At the DFT (r2SCAN) level, the ReTl2Cl2Br4(110) surface (space group C2/m, No. 12) (23.0 Å slab) (remark: not the ground state) shows a net magnetic moment of 0.33 μB per atom. At the vdW-DF2 level, SiAsS (space group P-1, No. 2) shows a computed band gap of 1.04 eV. At the DFT (r2SCAN) level, the (001) surface of Ca8Mg2Rh (space group C2/m) (13.4 Å film) shows a work function of 2.92 eV. According to DFT (LDA), the (100) surface of ZrTiO4 (space group P-421m) (7.1 Å film) has an ionization potential of 7.79 eV. According to HISS, a selenium-on-sulfur substitution in FeHgC4N4S4 (space group I-4, No. 82) (sublattice concentration 1/8) (remark: doubtful: it relaxed to a cell whose proportions differ from the given one's by over 8%) has a net spin moment of the cell of 8 μB and a largest spin moment on one atom of 3.499 μB. According to PET-OMat-S (machine-learned potential), Cu substituting for Al in Fe2Al3Si (space group Fd-3m) (1 in 12) has a substitution energy of 0.58 eV. At the MGGAC level, a (11-20)-cut slab of CrFrSe2 (around 8 Å in thickness, indices relative to the ordered structure's axes) shows a largest spin moment on one atom of 3.229 μB. At the HSE12 level, RuPN (space group Pmn2_1, No. 31) shows a computed band gap of 0.77 eV. According to rVV10, a nanosheet of Sn2NbS6 (space group C2/m, No. 12) (thickness of 2 layers) has a density of states within about 0.2 eV of the Fermi level of 0.246 states/eV per atom. According to r2SCAN+rVV10, SnGeSeTe (space group Pm, No. 6) has a lattice constant a of 4.724 Å, a lattice constant b of 4.103 Å, a lattice constant c of 11.54 Å, a density of 5.910 g/cm³, a mean distance to the nearest neighbour of 2.701 Å and a β of the conventional cell of 90.55 °. According to r2SCAN+SOC, the GaInTi4(100) surface (space group C2/m, No. 12) (13.5 Å slab) has a computed band gap of 0.00 eV. At the hybrid DFT (HSE06) level, the HfGeO4(100) surface (space group P-42_1m, No. 113) (6.9 Å slab) shows an electron affinity of 3.70 eV. At the DFT (LDA) level, Pt2SnSe6 (space group P-31m, No. 162) shows a computed band gap of 0.69 eV. At the DFT (r2SCAN) level, Cd2YSbO6 (space group R3, No. 146) shows a lattice constant a of 5.599 Å and a lattice constant c of 14.55 Å. According to MS0, Ni2PtB (space group Cmcm, No. 63) has a computed band gap of 0.00 eV. According to DFT (PBEsol), the ScYO3(10-11) surface (space group R-3, No. 148) (18.2 Å slab) has an ionization potential of 4.69 eV. According to TASK, LaAuAl (space group Imm2) has a density of states within about 0.4 eV of the Fermi level of 0.460 states/eV per atom. According to r2SCAN+SOC, the (11-20) surface of IrSb (space group P63/mmc) (8.0 Å film) has a work function of 5.01 eV. According to DFT (PBEsol), a chromium-on-molybdenum substitution in α-MoB2 (space group P6/mmm, No. 191) (sublattice concentration 1/8) (remark: doubtful) has a net spin moment of the cell of 1.393 μB. According to MS0, a (10-10)-cut slab of Ti2WO6 (around 13 Å in thickness, indices relative to the ordered structure's axes) (remark: doubtful) has a work function of 3.23 eV. At the DFT (r2SCAN) level, Nb3Co (space group Pm-3n) shows a lattice constant a of 5.058 Å. At the PET-OMat-S (machine-learned potential) level, AlMg4Ca5 (space group P4/mmm, No. 123) (remark: without LO-TO splitting) shows a highest zone-center phonon frequency of 207 cm⁻¹. According to DFT (r2SCAN), the hexagonal Laves phase V2Ta(10-10) surface (4.4 Å slab) has a work function of 4.19 eV. At the DFT (r2SCAN) level, the SrRbCl2Br(100) surface (space group P4/mbm, No. 127) (3.8 Å slab) shows an electron affinity of 1.77 eV.